DFT results

ordered InSe₀.₅S₀.₅ in Cm, no. 8 | PBE+D3(BJ) | a-axis lattice constant 16.47 Å | unit-cell parameter b 3.950 Å | length of lattice vector c 12.28 Å | density 5.139 g/cm^3 | average nearest-neighbour interatomic distance 2.572 Å | angle between the a and c axes of the conventional cell 124.2 degrees
CdInSeTe in P4/mmm, no. 123 | GGA-PBEsol | a-axis lattice constant 4.182 Å | length of lattice vector c 5.834 Å | density 7.059 g/cm^3 | average nearest-neighbour interatomic distance 2.917 Å | minimum distance from In to its nearest neighbors 2.917 Å | longest In bond length in the first coordination shell 2.957 Å
Al₃As₂In₃PSb₃ in Cm, no. 8, P = 2 GPa | GGA-PBEsol | a-axis lattice constant 15.81 Å | unit-cell parameter b 4.211 Å | length of lattice vector c 10.10 Å | density 4.994 g/cm^3 | average nearest-neighbour interatomic distance 2.536 Å | minimum distance from Al to its nearest neighbors 2.388 Å
CdZnTe2 in P3m1, -1.5% uniaxial strain along [11-20] | GGA-PBEsol | a-axis lattice constant 4.414 Å | length of lattice vector c 7.323 Å | density 5.882 g/cm^3 | average nearest-neighbour interatomic distance 2.668 Å | minimum distance from Te to its nearest neighbors 2.626 Å | longest Te bond length in the first coordination shell 2.788 Å
Al₃B₂Co₄ in P4/mmm, no. 123 | GGA-PBE | a-axis lattice constant 8.177 Å | length of lattice vector c 2.736 Å
BaSrRu2O6 in Amm2 | GGA-PBE | a-axis lattice constant 7.531 Å | unit-cell parameter b 3.278 Å | length of lattice vector c 10.47 Å | density 6.719 g/cm^3 | average nearest-neighbour interatomic distance 2.130 Å
Hf3Zr2N5 in C2/m, +1.5% biaxial strain in the (001) plane | GGA-PBE | a-axis lattice constant 10.86 Å | unit-cell parameter b 3.267 Å | length of lattice vector c 7.859 Å | density 10.82 g/cm^3 | average nearest-neighbour interatomic distance 2.259 Å | minimum distance from Hf to its nearest neighbors 2.237 Å
VSe in Cmcm | GGA-PBEsol | a-axis lattice constant 3.781 Å | unit-cell parameter b 5.963 Å | length of lattice vector c 5.935 Å | density 6.448 g/cm^3 | average nearest-neighbour interatomic distance 2.552 Å | minimum distance from V to its nearest neighbors 2.552 Å
BiGa₂LaO₆ in P4/mmm, no. 123, P = 5 GPa | GGA-PBE | a-axis lattice constant 3.875 Å | length of lattice vector c 7.740 Å | density 8.333 g/cm^3 | average nearest-neighbour interatomic distance 2.095 Å | minimum distance from Bi to its nearest neighbors 2.740 Å | longest Bi bond length in the first coordination shell 2.743 Å
GaIn₂N₄Sc in P3m1, no. 156 | GGA-PBE | a-axis lattice constant 3.477 Å | length of lattice vector c 11.20 Å | density 5.671 g/cm^3 | average nearest-neighbour interatomic distance 2.076 Å | minimum distance from Ga to its nearest neighbors 1.955 Å | longest Ga bond length in the first coordination shell 2.085 Å
BrFePZn in Pm, no. 6, (100) in-plane biaxial strain of -0.8% | GGA-PBE | a-axis lattice constant 6.927 Å | unit-cell parameter b 3.423 Å | length of lattice vector c 7.076 Å | density 5.187 g/cm^3 | average nearest-neighbour interatomic distance 2.440 Å | minimum distance from P to its nearest neighbors 2.296 Å
ordered Hg₀.₈Zn₀.₂Se in R3m, no. 160 | GGA-PBEsol | a-axis lattice constant 4.269 Å | length of lattice vector c 52.55 Å | density 7.584 g/cm^3 | average nearest-neighbour interatomic distance 2.592 Å | minimum distance from Zn to its nearest neighbors 2.441 Å | longest Zn bond length in the first coordination shell 2.549 Å